Computed values

formula, symmetry, experimental value, theory, K0 [GPa]
Ge3Ti2Zr4, "Amm2, no. 38", -, SevenNet-l3i5 (machine-learned potential), 115
rock-salt uranium(III) nitride, -, bulk modulus 203 GPa, DFT-LDA, 255